First-principles data

Crystal, Space group, Method, Result
CrSnO2, P6_3/mmc, PET-OMat-S (machine-learned potential), shear modulus (Hill average) 55.09 GPa; Young's modulus (Hill average) 144.9 GPa; elastic constant C11 230.6 GPa; elastic constant C12 83.04 GPa; elastic constant C13 57.69 GPa; elastic constant C33 325.2 GPa
ordered Al1.5Ga0.5O3, Cm, PET-OMAD-S (machine-learned potential), shear modulus (Hill average) 95.41 GPa; Young's modulus (Hill average) 243.1 GPa; highest zone-centre vibration of the computed cell 793.4 cm⁻¹; energy of mixing from Ga2O3 and Al2O3 in the C2/m structure 15.75 meV/atom; Poisson's ratio (Hill average) 0.274; longitudinal speed of sound in a polycrystal 8.548 km/s
BaTlS6I, P-6m2, hybrid DFT (HSE06), shear modulus (Hill average) 4.22 GPa; Young's modulus (Hill average) 11.42 GPa; Poisson's ratio (Hill average) 0.354
YScC, P2/m, PET-OMat-S (machine-learned potential), shear modulus (Hill average) 33.87 GPa; Young's modulus (Hill average) 86.27 GPa; Poisson's ratio (Hill average) 0.274; longitudinal speed of sound in a polycrystal 5.246 km/s; transverse speed of sound in a polycrystal 2.929 km/s; elastic Debye temperature 355.0 K
W2Ru3Ir3, P-6m2, PET-OMat-S (machine-learned potential), shear modulus (Hill average) 178.9 GPa; Young's modulus (Hill average) 450.9 GPa; elastic constant C11 552.7 GPa; elastic constant C12 189.1 GPa; elastic constant C13 180.7 GPa; elastic constant C33 616.2 GPa
Sn4Si3C, P3m1, PET-OMAD-S (machine-learned potential), shear modulus (Hill average) 31.39 GPa; Young's modulus (Hill average) 81.43 GPa; elastic constant C11 108.7 GPa; elastic constant C12 44.67 GPa; elastic constant C13 38.87 GPa; elastic constant C33 142.3 GPa
InAl2P2As, I-4m2, PET-OMAD-S (machine-learned potential), shear modulus (Hill average) 34.47 GPa; Young's modulus (Hill average) 89.09 GPa; elastic constant C11 127.4 GPa; elastic constant C12 32.08 GPa; elastic constant C13 55.60 GPa; elastic constant C33 101.4 GPa
ordered Mo0.5W0.5Se3, C2/m, GFN1-xTB (tight binding), shear modulus (Hill average) 46.54 GPa; Young's modulus (Hill average) 119.2 GPa; highest zone-centre vibration of the computed cell 265.8 cm⁻¹; energy of mixing from WSe3 and MoSe3 in the Im-3 structure -8.412 meV/atom; Poisson's ratio (Hill average) 0.280; longitudinal speed of sound in a polycrystal 4.507 km/s
Ni3Al2Si, P4/mmm, SevenNet-0 (machine-learned potential), shear modulus (Hill average) 32.86 GPa; Young's modulus (Hill average) 93.09 GPa; elastic constant C11 207.5 GPa; elastic constant C12 194.6 GPa; elastic constant C13 175.6 GPa; elastic constant C33 186.7 GPa
La6Cd3In, Pmm2, DFT (r2SCAN), shear modulus (Hill average) 9.25 GPa; Young's modulus (Hill average) 25.79 GPa; Poisson's ratio (Hill average) 0.394; longitudinal speed of sound in a polycrystal 2.812 km/s; transverse speed of sound in a polycrystal 1.175 km/s; elastic Debye temperature 124.8 K
cesium cyanide (CsCN), Pmmn, PET-MAD-S 1.6+D3(BJ) (machine-learned potential), shear modulus (Hill average) 4.85 GPa; Young's modulus (Hill average) 12.99 GPa; Poisson's ratio (Hill average) 0.340; longitudinal speed of sound in a polycrystal 2.628 km/s; transverse speed of sound in a polycrystal 1.293 km/s; elastic Debye temperature 138.6 K
TiV2Si2, P4/mbm, PET-MAD-S 1.6 (machine-learned potential), shear modulus (Hill average) 118.3 GPa; Young's modulus (Hill average) 284.7 GPa; elastic constant C11 334.1 GPa; elastic constant C12 89.05 GPa; elastic constant C13 81.77 GPa; elastic constant C33 272.4 GPa